Li<sub>3</sub>YAs<sub>2</sub> in P-3m1 was studied in PBE0, where its theoretical E<sub>g</sub>^dir equals 2.397 eV. Within HSE, ZrFe<sub>4</sub>Au in F-43m is found to have a density of states N(E) averaged over approximately E<sub>F</sub> ± 0.2 eV of 0.526 states/eV per atom, a spin polarization near the Fermi level of -7.49 % and a max. atomic spin moment m<sub>s</sub> of 3.009 Bohr magnetons. PdRh<sub>3</sub> in P-6m2 was studied in GGA-PBEsol, where its E<sub>f</sub> equals 0.08 eV per atom. Within GGA-PBEsol, Sr<sub>2</sub>MgAu in R3m is found to have a density of states N(E) averaged over approximately E<sub>F</sub> ± 0.2 eV of 0.713 states/eV per atom, an average band velocity magnitude at E<sub>F</sub> of 4.611 10⁵ m/s, a Hill-averaged shear modulus G<sub>H</sub> of 7.01 GPa, a Young's modulus (Voigt–Reuss–Hill average) of 18.90 GPa, an elastic stiffness constant C<sub>11</sub> of 40.27 GPa and an elastic stiffness constant C<sub>12</sub> of 27.70 GPa. Within HSE, Al<sub>2</sub>PSb in C2/m is found to have a density of states N(E) averaged over approximately E<sub>F</sub> ± 0.2 eV of 0.300 states/eV per atom and an average band velocity magnitude at E<sub>F</sub> of 9.960 10⁵ m/s. Within vdW-DF2, Ga<sub>2</sub>BNP<sub>2</sub> in Cm is found to have a theoretical bandgap of 0.47 eV. CdPbTeO<sub>6</sub> in P312 was studied in r2SCAN0, where its theoretical E<sub>g</sub>^dir equals 3.856 eV. Within HSE12, Sc<sub>2</sub>NbSi<sub>2</sub> in P4/mbm is found to have a theoretical bandgap of 0.00 eV. Pb<sub>2</sub>HgSnSe<sub>4</sub> in P2/m was studied in rev-vdW-DF2, where its density of states N(E) averaged over approximately E<sub>F</sub> ± 0.2 eV equals 0.151 states/eV per atom. Within vdW-DF-cx, RuPt in P4/mmm (+4.5% shear deformation between [100] and [001]) is found to have a theoretical bandgap of 0.00 eV. Within r²SCAN, AlB2-type zirconium boride (+3% shear deformation between [0001] and [1-100]) is found to have a density of states N(E) averaged over approximately E<sub>F</sub> ± 0.2 eV of 0.104 states/eV per atom, a Drude plasma energy ħω_p averaged over directions of 4.562 eV, a direction-averaged ρλ of 22.63 10⁻¹⁶ Ω m², an energy relative to the unstrained structure of 7.369 meV per atom and a shear component of the stress tensor of 7.671 GPa. Ba<sub>2</sub>ZrPdO<sub>6</sub> in Fm-3m was studied in rSCAN, where its theoretical E<sub>g</sub>^dir equals 1.398 eV.